Calculated properties

SrCaTi2O6 (Cmcm) by r2SCAN with the gap of HSE06, with independent particles => largest principal refractive index in the long-wavelength limit 2.25, single-oscillator energy E_0 7.2 eV
Mg3WN4 (Pmn2_1, no. 31) by r2SCAN with the gap of HSE06, with independent particles => largest principal refractive index in the long-wavelength limit 2.21, single-oscillator energy E_0 7.8 eV
Sr3Zr2O7 (Cmcm), gap: own by r2SCAN, with independent particles => largest principal refractive index in the long-wavelength limit 2.03, single-oscillator energy E_0 8.3 eV
Ag2CdGeO4 (Pmn2_1, no. 31) by r2SCAN with the gap of HSE06, with independent particles => largest principal refractive index in the long-wavelength limit 2.14, single-oscillator energy E_0 4.4 eV
Sr2YTaO6 (I4/m) by r2SCAN with the gap of HSE06, with independent particles => largest principal refractive index in the long-wavelength limit 1.97, single-oscillator energy E_0 9.8 eV
Mg3In2S6 (R3, no. 146) by r2SCAN+rVV10 with the gap of HSE06, with independent particles => largest principal refractive index in the long-wavelength limit 2.14, single-oscillator energy E_0 6.7 eV
Al5Sb3Te3 (Pmm2) by r2SCAN+rVV10 with the gap of HSE06, with independent particles => largest principal refractive index in the long-wavelength limit 2.91, single-oscillator energy E_0 4.6 eV
PbBi2Nb2O9 (I4/mmm) by r2SCAN with the gap of HSE06, with independent particles => largest principal refractive index in the long-wavelength limit 2.46, single-oscillator energy E_0 7.1 eV
Al2SiTe (I-42d, no. 122) by r2SCAN+rVV10 with the gap of HSE06, with independent particles => largest principal refractive index in the long-wavelength limit 3.07, single-oscillator energy E_0 4.3 eV
stannite Cu2ZnSiTe4 (I-42m) by r2SCAN with the gap of HSE06, with independent particles => largest principal refractive index in the long-wavelength limit 3.23, single-oscillator energy E_0 3.3 eV
SrCaSn (Pnma, no. 62) by r2SCAN with the gap of HSE06, with independent particles => largest principal refractive index in the long-wavelength limit 3.67, single-oscillator energy E_0 2.3 eV
Sr2MgGe2O7 (P-421m) by r2SCAN with the gap of HSE06, with independent particles => largest principal refractive index in the long-wavelength limit 1.71, single-oscillator energy E_0 11.2 eV
KNaLaTaO5 (P4/nmm, no. 129) by r2SCAN with the gap of HSE06, with independent particles => largest principal refractive index in the long-wavelength limit 1.84, single-oscillator energy E_0 10.1 eV
BiScTe3 (R3m) by r2SCAN with the gap of HSE06, with independent particles => largest principal refractive index in the long-wavelength limit 3.84, single-oscillator energy E_0 2.8 eV
AlNbO4 (P2/c, no. 13) by r2SCAN with the gap of HSE06, with independent particles => largest principal refractive index in the long-wavelength limit 2.20, single-oscillator energy E_0 8.4 eV
CuMg2InSe4 (Pmn2_1, no. 31), gap: HSE06 by r2SCAN with the gap of HSE06, with independent particles => largest principal refractive index in the long-wavelength limit 2.40, single-oscillator energy E_0 4.9 eV
RuSi2 (Cmce, no. 64), gap: G0W0 by r2SCAN with the gap of G₀W₀@r2SCAN, with independent particles => largest principal refractive index in the long-wavelength limit 4.21, single-oscillator energy E_0 3.5 eV
TiSnO4 (Cmmm, no. 65) by r2SCAN with the gap of HSE06, with independent particles => largest principal refractive index in the long-wavelength limit 2.27, single-oscillator energy E_0 7.6 eV
Zn5Se4S (R3m) by r2SCAN+rVV10 with the gap of HSE06, with independent particles => largest principal refractive index in the long-wavelength limit 2.43, single-oscillator energy E_0 6.2 eV
ZrSi2O6 (C2/c) by r2SCAN with the gap of HSE06, with independent particles => largest principal refractive index in the long-wavelength limit 1.70, single-oscillator energy E_0 11.2 eV
Ag2MgGeTe4 (I-4, no. 82) by r2SCAN with the gap of HSE06, with independent particles => largest principal refractive index in the long-wavelength limit 3.01, single-oscillator energy E_0 2.8 eV
HgBeTe2 (I-42d, no. 122) by r2SCAN+rVV10 with the gap of HSE06, with independent particles => largest principal refractive index in the long-wavelength limit 3.05, single-oscillator energy E_0 4.1 eV
Ba4Bi2O (I4mm, no. 107) by r2SCAN with the gap of HSE06, with independent particles => largest principal refractive index in the long-wavelength limit 2.97, single-oscillator energy E_0 2.8 eV
Pb8Ti8O23 (Pmm2, no. 25) by r2SCAN with the gap of HSE06, with independent particles => largest principal refractive index in the long-wavelength limit 2.55, single-oscillator energy E_0 4.4 eV